Computed values

## LaAu3Zn5 in Pnma, No. 62
r2SCAN results
formation energy: -0.46 eV per atom

## Sc2Sn3N4 in P3m1, No. 156
r2SCAN+rVV10 results
density ρ: 6.17 g/cm³
energy above the lowest-energy combination of other phases: 68 meV atom⁻¹
cohesive energy (E_coh): 5.17 eV per atom
DOS(E_F): 0.12 per eV per atom

## BaFe4O7 in P-31c, No. 163
r2SCAN+U results
bulk modulus B: 133 GPa

## CaCSbF in Immm, No. 71
r2SCAN results
density ρ: 4.08 g/cm³
energy above the lowest-energy combination of other phases: 537 meV atom⁻¹
cohesive energy (E_coh): 4.61 eV per atom

## NiMnO3 in Pnna
r2SCAN+U results
maximum local magnetic moment: 2.64 μB
magnetization: 0.00 T
magnetic energy difference ΔE = E_other − E_FM (lowest-energy other order): -49 meV per magnetic atom
experimental value: NiMnO3 (R-3): ordered moment = 2.2 μB (for Mn, neutron diffraction); NiMnO3 (ilmenite, R-3): saturation magnetisation = 0.126 T (298 K)

## post-aragonite SrCO3
the RPA on two polymorphs results
random-phase approximation (RPA) correction to the energy with respect to the initial structure: 0.0 meV atom⁻¹
energy above the starting polymorph (RPA): 0.0 meV atom⁻¹

## C28H2O10N28S4 in P-1, No. 2
HSE06+D3 results
theoretical min. direct gap: 1.72 eV
density ρ: 1.81 g/cm³
energy above the lowest-energy combination of other phases: 480 meV atom⁻¹

## layered hexagonal AlN
r2SCAN results
density ρ: 3.50 g/cm³
energy above the lowest-energy combination of other phases: 113 meV atom⁻¹
cohesive energy (E_coh): 5.71 eV per atom
experimental value: AlN (P63mc): cohesive energy = 267 kcal/mol; AlN (wurtzite, P63mc): density = 3.25 g/cm³ (300 K)

## CsCuF4 in I4/mcm, No. 140
r2SCAN+U results
formation energy: -2.08 eV per atom

## BaNi3Se4 in P6/mmm, No. 191
r2SCAN results
density ρ: 5.43 g/cm³
energy above the lowest-energy combination of other phases: 146 meV atom⁻¹
cohesive energy (E_coh): 3.98 eV per atom
DOS(E_F): 0.07 per eV per atom

## (21-1) Pd5Se surface in C2/m, No. 12
r2SCAN results
surface energy: 0.85 J m⁻²

## InTiO in P1
r2SCAN results
magnetic moment: 0.00 Bohr magnetons per atom

## TiNb2O5 in P-1
r2SCAN+U results
formation energy: -2.91 eV per atom

## Zn2PN3 in Cc, No. 9
AFQMC on cohesion (against r2SCAN) results
AFQMC correction to E_coh: 0.03 eV per atom

## Zr2ZnN in Cmcm, No. 63
r2SCAN results
modulus of elasticity in shear: 93 GPa
Young's modulus: 232 GPa

## Nb5N4 in P1
r2SCAN results
formation energy: -1.17 eV per atom

## CoRu3 in P6_3/mmc, No. 194
r2SCAN results
modulus of elasticity in shear: 158 GPa
Young's modulus: 401 GPa

## Ti3Ni3As in Pmm2, No. 25, spin-unpolarized
r2SCAN results
cell volume per atom: 13.3 Å3/atom

## NbOF in Pnma, No. 62
r2SCAN results
formation energy: -2.58 eV per atom

## FeCrO3 in C2/m, No. 12, transition: Néel
HSE06 fit to orders results
HSE06 Weiss constant from a fit to ordered spin states: -875 K

## MgNb2O4 in Pnnm, No. 58
r2SCAN results
bulk modulus B: 178 GPa

## Li2Ba2B15 in P4/mmm, No. 123
r2SCAN results
modulus of elasticity in shear: 138 GPa
Young's modulus: 316 GPa

## YAg3PdO4 in Cmce, No. 64
r2SCAN results
density ρ: 7.37 g/cm³
energy above the lowest-energy combination of other phases: 70 meV atom⁻¹
cohesive energy (E_coh): 4.40 eV per atom

## ScSi3 in Pmma, No. 51
r2SCAN results
formation energy: -0.41 eV per atom

## Be2CON2 in Cmc2_1, No. 36
r2SCAN+rVV10 results
formation energy: -1.30 eV per atom

## Bi2NiO5 in P1, No. 1
r2SCAN+U+rVV10 results
density ρ: 9.18 g/cm³
energy above the lowest-energy combination of other phases: 34 meV atom⁻¹

## Ca4PdO6 in R-3c, No. 167
r2SCAN results
formation energy: -2.54 eV per atom

## Ti2VMoTe5 in P2_1/m, No. 11
r2SCAN+rVV10 results
cell volume per atom: 23.9 Å3/atom

## InC in C2/m
r2SCAN results
cell volume per atom: 16.8 Å3/atom

## PtGaAlO5 in Pnnm, No. 58
r2SCAN results
theoretical min. direct gap: 1.68 eV

## ZnScInSe4 in C2/c, No. 15
r2SCAN+rVV10 results
theoretical E_g: 1.50 eV

## Na3FeSc2Ir2O9 in P-6m2, No. 187
HSE06 results
theoretical E_g: 1.48 eV